NbAl$_3$ (I4/mmm), D0_22, uniaxial-strain loading perpendicular to (001), no lateral relaxation by PBEsol (remark: not checked against measurements; in r2SCAN an instability sets in before the peak) => theoretical strength σ$_{th}$ without Poisson contraction (uniaxial strain, first Cauchy stress peak) 31.0 GPa, critical engineering strain ε$_c$ at peak tensile stress 24 %
ZrN (Fm$\bar{3}$m), one-dimensional strain normal to (111), laterally clamped by PBEsol (remark: not checked against measurements; in r2SCAN an instability sets in before the peak) => theoretical strength σ$_{th}$ without Poisson contraction (uniaxial strain, first Cauchy stress peak) 85.2 GPa, critical engineering strain ε$_c$ at peak tensile stress 45 %